Simulation summary

MgSr₂O₂Cl₂ (I4/mmm), carriers: both | PBEsol, with HSE06's band energies | acoustic-phonon contribution to the hole resistivity, to the nearest 5%: 0.0 % | density of states effective mass m*d of holes from HSE06 bands: 3.36 m₀
AuCl (P4₂/ncm), carriers: holes | PBEsol, with HSE06's band energies | acoustic-phonon contribution to the hole resistivity, to the nearest 5%: 5 % | density of states effective mass m*d of holes from HSE06 bands: 2.33 m₀